With r2SCAN+D3(BJ), we obtain for ordered In0.5Ga0.5S in R3m (ε_[0001] = +1%, uniaxial) an energy relative to the unstrained cell of 0.225 meV/atom and a uniaxial stress, positive in tension of 0.295 GPa.
Calculations on Hf2TiS5Se in Cm (ε_[100] = +3%, uniaxial) with PET-OMAD-S+D3(BJ) (machine-learned potential) yield an energy relative to the unstrained cell of 2.662 meV/atom and a uniaxial stress, positive in tension of 1.353 GPa.
Calculations on Sb2S2Se in R-3m (ε_biax = -2.25% in the (0001) plane, all other strains zero) with r2SCAN+rVV10 (remark: doubtful) yield an energy relative to the unstrained cell of 10.99 meV/atom.
With GGA-PBEsol, we obtain for YTlSSe in P-6m2 (ε_[0001] = -2.4%, uniaxial) an energy relative to the unstrained cell of 3.231 meV/atom and a uniaxial stress, positive in tension of -1.612 GPa.
With r2SCAN+D3(BJ), we obtain for TiPtSSe3 in Pm ((100)-plane biaxial strain: -0.75%) an energy relative to the unstrained cell of 1.169 meV/atom and a mean in-plane stress, positive in tension of -1.208 GPa.
With PET-OMat-S (machine-learned potential), we obtain for Rh2In3 in P-3m1 (-2.4% uniaxial strain along [0001], other dimensions held) an energy relative to the unstrained cell of 7.492 meV/atom and a uniaxial stress, positive in tension of -5.398 GPa.
Calculations on anatase TiO2 ((001)-plane biaxial strain: -0.8%) with PET-OMat-S (machine-learned potential) yield an energy relative to the unstrained cell of 1.324 meV/atom and a mean in-plane stress, positive in tension of -2.207 GPa.
With r²SCAN, we obtain for KTaAs2 in I-42d ((001)-plane biaxial strain: +1.6%) an energy relative to the unstrained cell of 1.779 meV/atom and a mean in-plane stress, positive in tension of 0.532 GPa.
Calculations on ordered Si0.5Sn0.5 in P63mc ((0001)-plane biaxial strain: -1.5%) with r²SCAN yield an energy relative to the unstrained cell of 6.046 meV/atom and a mean in-plane stress, positive in tension of -2.432 GPa.
With PET-OMAD-S (machine-learned potential), we obtain for Sc3As2S in P-3m1 ((0001)-plane biaxial strain: +2.4%) an energy relative to the unstrained cell of 9.856 meV/atom and a mean in-plane stress, positive in tension of 3.505 GPa.
With MACE-MPA-0 (machine-learned potential), we obtain for Eu2FeH6 in Fm-3m ((001)-plane biaxial strain: -0.5%) an energy relative to the unstrained cell of 0.227 meV/atom and a mean in-plane stress, positive in tension of -0.690 GPa.
With r2SCAN+D3(BJ), we obtain for HfZrS2Se2 in Cm (+3% uniaxial strain along [010]) an energy relative to the unstrained cell of 8.044 meV/atom and a uniaxial stress, positive in tension of 3.517 GPa.
With WC, we obtain for ilmenite-type MgGeO3 in R-3 (ε_[0001] = -3%, uniaxial) an energy relative to the unstrained cell of 7.001 meV/atom and a uniaxial stress, positive in tension of -7.471 GPa.
With DFT-LDA, we obtain for Na2LiTaS4 in P-42m (ε_[100] = +2%, uniaxial) an energy relative to the unstrained cell of 0.874 meV/atom and a uniaxial stress, positive in tension of 0.528 GPa.
Calculations on β-InSe (+1% axial strain along [11-20] at fixed cross-section) with r2SCAN+D4 yield an energy relative to the unstrained cell of 0.625 meV/atom and a uniaxial stress, positive in tension of 0.664 GPa.
With r2SCAN+D3(BJ), we obtain for Sb2SnSe5 in P1 (ε_biax = -2.4% in the (001) plane, all other strains zero) an energy relative to the unstrained cell of 3.654 meV/atom and a mean in-plane stress, positive in tension of -0.786 GPa.